| Crystal | Symmetry | Case | Method | Remark | Result | lab value |
|---|---|---|---|---|---|---|
| Hf6FeGe2 | P31m | neutral N interstitial, 27-atom cell, from the pure elements | r2SCAN+SOC | doubtful: it includes the strain energy of another functional's geometry | defect formation energy -2.78 eV | - |
| K3CuC4N4 | R3c | As_{C} defect (2-fold site), 1-in-8 replacement | r2SCAN50 | doubtful: the run may have ended in a false, metastable or unconverged electronic or spin state | calculated largest energy gap near the Fermi level 4.055 eV; calculated electronic gap between occupied and empty levels 0.000 eV | - |
| baddeleyite TiO2 | - | (010)-oriented surface, film 9.7 angstroms in thickness | WC | - | calculated direct gap E_g,dir 1.996 eV | bulk TiO2 (anatase, I41/amd): smallest direct gap 3.5 eV |
| CrRuIrGa | F-43m | (110)-oriented surface, film 4.2 angstroms in thickness | DFT (LDA) | not the ground state | workfunction 4.92 eV | - |
| Fr2Ag4Cu2Te3S | Cm | - | PET-MAD-S 1.6 (machine-learned potential) | doubtful: it relaxed to a cell whose proportions differ from the given one's by over 8% | E_form -0.38 eV atom⁻¹ | - |
| CdHgZn3Te5 | Cm | - | HSE12s | - | calculated bandgap 1.53 eV | - |
| TiNi3Si4 | Pm | V_{Si} (q = 0) defect (site 4 of 4), 32-atom supercell, elemental reference states | DFT-HSE06 | doubtful: it includes the strain energy of another functional's geometry | defect formation energy 1.39 eV | - |
| Sr7Pd2Ag2 | Imm2 | Ag_{Sr} (q = 0) defect (next to 3 Ag), cell size N_atoms = 33 | DFT-PBEsol | - | electronic density of states near the Fermi level (within about 0.4 eV) 0.565 states/eV per atom | - |